First-principles data

Q: What does r2SCAN+rVV10 give for Al1 Ni3 Te2 (P6₃/mmc)?
A: The heat of formation is -0.36 eV per atom.

Task: estimate the r2SCAN+rVV10 result for ordered Sc₀.₁₂₅In₀.₈₇₅N (P3m1).
Answer: heat of formation -0.37 eV per atom